Calculated properties

SrPd3Be2 in P6/mmm was studied in DFT (r2SCAN), where its colour CIELAB (L*) equals 82, its colour CIELAB (a*) equals -2, its colour CIELAB (b*) equals 1 and its colour CIELAB (C*) equals 2. Within DFT (r2SCAN), Ba2Au3In in Fmmm is found to have an interband ε2 (3 eV) of 3.6 and an interband ε2 (5 eV) of 6.1. CaBiRhO6 in P-31c was studied in DFT (r2SCAN), where its field gradient Vzz (Ca) equals -0.60 ×10²¹ V/m², its field gradient's asymmetry (Ca) equals 0.00, its quadrupole coupling size (Ca) equals 0.596 MHz, its highest NQR line (Ca) equals 0.128 MHz, its field gradient Vzz (Bi) equals 18.8 ×10²¹ V/m² and its field gradient's asymmetry (Bi) equals 0.00. Within r²SCAN+U, K8Co3O8 in C2/m is found to have a hole mass (along c) of 10 m_e. Within r²SCAN+rVV10 shifted to the HSE06 gap, C14H12Ag2N2O4 in C2/c is found to have an onset of direct absorption at 1 per μm of 4.06 eV, a calculated onset above band gap of 0.81 eV, an onset of direct absorption at 10 per μm of 4.29 eV, a direct absorption at 589 nm of 0.00 per μm and an efficiency of an ideal solar cell 0.5 μm thick by direct absorption of 0.8 %. Within DFT (r2SCAN), BaTi2O5 in Pnma is found to have a field gradient Vzz (Ba) of 9.88 ×10²¹ V/m², a field gradient's asymmetry (Ba) of 0.04, a quadrupole coupling size (Ba) of 56.4 MHz and a highest NQR line (Ba) of 28.2 MHz. The 99Ru Mössbauer spectrum of Rb4RuO4 in C2/m was studied in DFT (r2SCAN), where its isomer shift against Ru metal (Ru) equals 0.39 mm/s, its quadrupole coupling (Ru) equals 0.10 mm/s, its field gradient Vzz (Ru) equals 1.26 ×10²¹ V/m² and its field gradient's asymmetry (Ru) equals 0.46. MoNiIr2 in I4/mmm was studied in DFT (r2SCAN), where its nearest neighbours (Mo–Ir) equals 2.67 Å and its nearest neighbours (Ni–Ir) equals 2.67 Å. NbMoRhIr in Pmmm was studied in DFT (r2SCAN), where its interband ε2 (3 eV) equals 29 and its interband ε2 (5 eV) equals 14. Within DFT (r2SCAN), Sr2Au9Zn3 in C222 is found to have a resistivity times mean free path along worst axis of 19.3 ×10⁻¹⁶ Ω m². GeS in P4/m was studied in r²SCAN+rVV10 shifted to the HSE06 gap, where its calculated onset above band gap equals 0.59 eV, its onset of direct absorption at 10 per μm equals 2.56 eV, its direct absorption at 589 nm equals 0.34 per μm and its efficiency of an ideal solar cell 0.5 μm thick by direct absorption equals 13.6 %. YAgW2O8 in P1 was studied in DFT (r2SCAN), where its distance to the next valence band equals 0.62 eV.